Simulation summary

With DFT (PBEsol), we obtain for a CoPdNi3(010) slab [No. 8] (3.8 Å film) a vacuum work function of 4.63 eV.
Calculations on a TiTaW(11-20) slab [No. 156] (6.8 Å film) with HSE06 hybrid DFT yield a vacuum work function of 4.79 eV.
With HSE12s, we obtain for a Ca5Au2(001) slab [No. 15] (7.6 Å film) a vacuum work function of 2.84 eV.
Calculations on a slab cut parallel to the (001) plane of RhPtPd4 (about 13 Å thick (on the ordered crystal's own axes)) with HSE12s yield a vacuum work function of 4.83 eV.
With HISS+SOC, we obtain for a La2Ni3Si2(100) slab [No. 12] (9.5 Å film) a vacuum work function of 2.36 eV.
With r2SCAN meta-GGA, we obtain for a RuIr4Co3(110) slab [No. 123] (3.7 Å film) a vacuum work function of 5.07 eV.
Calculations on the (100) surface of Nb5SiAs2 [I4/mcm] (10.0 Å film) with r2SCAN+SOC yield a vacuum work function of 4.13 eV.
With HSE06 hybrid DFT, we obtain for a CoAuCu4Sn6(10-10) slab [No. 164] (7.1 Å film) a vacuum work function of 4.20 eV.
With DFT (PBEsol), we obtain for a (100) film of CaIrSn (about 11 Å thick (on the ordered crystal's own axes), with Mg for the outermost Ca) a vacuum work function of 4.24 eV.
Calculations on a CaBi(10-10) slab [No. 194] (12.6 Å film) with SG4 yield a vacuum work function of 2.76 eV.
Calculations on a NiCu2Si(100) slab [No. 119] (5.4 Å film) with HSE06 hybrid DFT yield a vacuum work function of 4.63 eV.
Calculations on the (100) surface of HfTaSi [P4/nmm] (7.6 Å film) with DFT-LDA yield a vacuum work function of 3.94 eV.
With r2SCAN meta-GGA, we obtain for the (111) surface of Co8N [Fm-3m] (16.4 Å film) a vacuum work function of 5.17 eV.
Calculations on the As_S defect (next to 2 Mo and 1 W) in a sheet of ordered W0.5Mo0.5SSe (1 in 12) with r2SCAN meta-GGA (remark: doubtful) yield a vacuum work function of 5.36 eV.
Calculations on a CaPtZn3(110) slab [No. 63] (20.5 Å film) with SOGGA yield a vacuum work function of 3.96 eV.
Calculations on a LaPd5Al2(100) slab [No. 139] (10.4 Å film) with r2SCAN meta-GGA yield a vacuum work function of 4.08 eV.